First-principles data

- a-HfO<sub>2</sub> (6.7 OH/nm²), reaction [C2H3O2]* + HfCpCl3 → Cl* + [C2H3O2]Hf(C5H5)Cl2* (HfCpCl3 = trichloro(cyclopentadienyl)hafnium) at a full inhibitor layer of acetic acid (bound by AcOH + OH* → C2H3O2* + H2O; 6.7 per nm²), less one molecule per cell,, 1.19 nm² cell, gas at 10 Pa: transition-state theory on optB88-vdW//r²SCAN+rVV10 (remark: not checked against measurements; an unconfirmed saddle; one patch of a glass that a learned potential made; other bonds change too; with estimated vibrations) log10 of the rate constant from the adsorbed state in s⁻¹ at 250 °C 0.8
- bare Ru(0001) surface, reaction Ru(tmm)(CO)3 → Ru(tmm)(CO)2* + CO* (Ru(tmm)(CO)3 = tricarbonyl(trimethylenemethane)ruthenium) at a full inhibitor layer of CF3C2H4SH (bound by CF3C2H4SH → C3H4SF3* + ½ H2; 5.7 per nm²), 1.57 nm² cell: optB88-vdW//r²SCAN+rVV10 (remark: not checked against measurements; from a constrained structure, not a true saddle; the inhibitors move aside, over an unknown barrier) E<sub>TS</sub> relative to the separated reactants 5.80 eV, energy barrier with respect to the adsorbed state 6.19 eV, ΔE<sub>TS</sub> = E<sub>TS</sub>(with inhibitor) − E<sub>TS</sub>(without inhibitor), best site on each surface 8.95 eV
- amorphous SiO2 with 4.1 OH per nm², bis(cyclopentadienyl)nickel adsorbed, 1.45 nm² cell: transition-state theory on rev-vdW-DF2//r²SCAN+rVV10 (remark: not checked against measurements; one patch of a glass that a learned potential made; the slab has a lower form) Arrhenius activation energy E<sub>a</sub>,des for desorption of the intact molecule, T = 250 °C 0.65 eV, base-10 logarithm of the rate constant for desorption of the intact molecule in s⁻¹ at 150 °C 8.5, base-10 logarithm of the rate constant for desorption of the intact molecule in s⁻¹ at 250 °C 10.0, base-10 logarithm of the rate constant for desorption of the intact molecule in s⁻¹ at 350 °C 11.0, base-10 logarithm of the rate constant for desorption of the intact molecule in s⁻¹ at 450 °C 11.7
- pristine (100) surface of TiN, reaction RuCpEt(CO)2 → Ru(C5H5)(CO)2* + Et* (RuCpEt(CO)2 = dicarbonyl(cyclopentadienyl)(ethyl)ruthenium) at a full inhibitor layer of bis(dimethylamino)dimethylsilane (bound by SiMe2(NMe2)2 → SiC4H12N* + C2H6N*; 1.1 per nm²), 1.78 nm² cell, gas at 10 Pa: transition-state theory on rev-vdW-DF2//r²SCAN+rVV10 (remark: not checked against measurements; its electronic state is in doubt; other bonds change too; the inhibitors move aside, over an unknown barrier; the product can fall back, so it assumes a further step that takes 1 s; with estimated vibrations) base-10 logarithm of the per-site net rate in s⁻¹ at 150 °C, assuming no competing reactions -13.4, base-10 logarithm of the per-site net rate in s⁻¹ at 250 °C, assuming no competing reactions -13.7, base-10 logarithm of the per-site net rate in s⁻¹ at 350 °C, assuming no competing reactions -13.8
- bare W(110) surface, reaction Hf(NMe2)4 → Hf(NMe2)3* + NMe2* (Hf(NMe2)4 = tetrakis(dimethylamido)hafnium) at a full inhibitor layer of 1-octanethiol (bound by OctSH → C8H17S* + ½ H2; 6.1 per nm²), less one molecule per cell,, 1.48 nm² cell, gas at 10 Pa: transition-state theory on r²SCAN+rVV10 (remark: not checked against measurements; from a constrained structure, not a true saddle; the final products' energy is unknown; the inhibitors move aside, over an unknown barrier; with estimated vibrations) base-10 logarithm of the per-site net rate in s⁻¹ at 150 °C, assuming no competing reactions -81.8, base-10 logarithm of the per-site net rate in s⁻¹ at 250 °C, assuming no competing reactions -67.5, base-10 logarithm of the per-site net rate in s⁻¹ at 350 °C, assuming no competing reactions -57.8